Formula  System  Functional  Remark  Log10 of the desorption rate constant in s⁻¹ (200 °C)  Log10 of the desorption rate constant in s⁻¹ (300 °C)  Log10 of the desorption rate constant in s⁻¹ (400 °C)
C2H6 adsorbed on Si-terminated C54-TiSi2(111)  -  detailed balance with unit sticking on r²SCAN+rVV10//rev-vdW-DF2  the same calculation in rev-vdW-DF2 missed its lab check on binding energies  11.9  12.1  12.2
adsorbed CH4 on the Si-terminated (011) facet of PtSi (axes chosen so that b < a < c)  -  detailed balance with unit sticking on r²SCAN+rVV10//rev-vdW-DF2  the same calculation in rev-vdW-DF2 missed its lab check on binding energies  11.4  11.5  11.5
CH3NCH2 on Si-terminated HfSi(210) (b < c < a setting)  -  detailed balance with unit sticking on rev-vdW-DF2  this method missed its lab check on binding energies  0.5  3.5  5.6
CH4/RhAl(110) with mixed Al/Rh termination  -  detailed balance with unit sticking on r²SCAN+rVV10//rev-vdW-DF2  the same calculation in rev-vdW-DF2 missed its lab check on binding energies  11.1  11.2  11.2
Mo(111) with adsorbed BCl3  -  detailed balance with unit sticking on RPBE//rev-vdW-DF2  the same calculation in rev-vdW-DF2 missed its lab check on binding energies  0.3  3.0  4.9
EtCpH adsorbed on Ru/Si-terminated CsCl-type RuSi(110)  EtCpH: 1-ethylcyclopentadiene  detailed balance with unit sticking on rev-vdW-DF2  this method missed its lab check on binding energies  4.0  6.6  8.4
SiI4 adsorbed on Mo/Si-terminated tetragonal MoSi2(110)  -  detailed balance with unit sticking on rev-vdW-DF2  this method missed its lab check on binding energies  -16.5  -10.7  -6.7
CH3NH2/HfN(100) with mixed Hf/N termination  -  detailed balance with unit sticking on optB88-vdW//rev-vdW-DF2  the same calculation in rev-vdW-DF2 missed its lab check on binding energies; the program warned about an electronic state  3.7  5.8  7.3
Rh(111) with adsorbed N(CH3)3  -  detailed balance with unit sticking on rev-vdW-DF2  this method missed its lab check on binding energies  3.6  5.9  7.5
Ru(tmm)(CO)3 adsorbed on Ru(0001)  tmm: trimethylenemethane  detailed balance with unit sticking on optB88-vdW//rev-vdW-DF2  the same calculation in rev-vdW-DF2 missed its lab check on binding energies; some starts fell apart, so it may be short-lived  -16.4  -10.3  -6.1
SiH3CH3 adsorbed on the (010) surface of NiSi with mixed Ni/Si termination (lattice parameters b < a < c)  -  detailed balance with unit sticking on r²SCAN+rVV10//rev-vdW-DF2  the same calculation in rev-vdW-DF2 missed its lab check on binding energies  5.5  7.4  8.7
SiBr2 on Si-terminated Mo3Si(110)  -  detailed balance with unit sticking on RPBE//rev-vdW-DF2  the same calculation in rev-vdW-DF2 missed its lab check on binding energies; some starts fell apart, so it may be short-lived  -0.3  2.7  4.8
Ir(211) with adsorbed IrO2  -  detailed balance with unit sticking on optB88-vdW//rev-vdW-DF2  the same calculation in rev-vdW-DF2 missed its lab check on binding energies  -36.4  -26.9  -20.2
Al(acetylacetonato)(CH$_{3}$)$_{2}$ on a (0001)-oriented Co substrate  acac: acetylacetonate  detailed balance with unit sticking on rev-vdW-DF2  this method missed its lab check on binding energies  6.6  8.9  10.6
CH3Br adsorbed on the Al-terminated (110) surface of γ-TiAl  -  detailed balance with unit sticking on rev-vdW-DF2  this method missed its lab check on binding energies  11.2  11.7  12.0
Cu(111) with adsorbed CHCCHO  -  detailed balance with unit sticking on optB88-vdW//rev-vdW-DF2  the same calculation in rev-vdW-DF2 missed its lab check on binding energies  1.0  4.0  6.1